Crystal, Symmetry, System, Functional, Remark, Work function [eV], experiment
(100)-oriented NbPSe surface, "Immm, orthorhombic", 3.4 Å thick layer, DFT (PBE), -, 4.39, -
(010)-oriented NiPtZr2 surface, "P2_1/m, monoclinic", 4.2 Å thick layer, DFT (PBE), -, 4.01, -
(11-20)-oriented VHfN2 surface, "P-6m2, hexagonal", 5.3 Å thick layer, DFT (PBEsol), -, 2.89, -
(010)-oriented AgS surface, "C2/c, monoclinic", 4.2 Å thick layer, PW91, -, 5.40, -
(100)-oriented Co2CaAs2 surface, "I4/mmm, tetragonal", 6.0 Å thick layer, DFT (PBE), -, 4.11, -
WMoTe4, -, sheet, WC, -, 4.43, -
NiCuTe2, -, "(10-10)-oriented slab, around 7 Å in thickness", PW91, -, 4.75, -
bcc Fe, Im-3m, "(110) surface, 9.8 Å film", DFT (PBEsol), -, 4.97, "work function 5.05 eV (bcc, single crystal, (110) face)"
(110)-oriented CoAl2Ru surface, "Fm-3m, cubic", 8.2 Å thick layer, DFT (PBEsol), -, 4.84, -
TaMo, Pm-3m, "(110) surface, 18.1 Å film", DFT (PBEsol), -, 4.69, -
(001)-oriented MnP-type NiSi surface, "Pnma, orthorhombic", 5.5 Å thick layer, DFT (PBEsol), -, 4.34, NiSi (Pnma): work function 4.82 eV
Y2C2IBr, "Cm, monoclinic", "2D form, layer count 2", DFT-LDA, doubtful, 4.83, -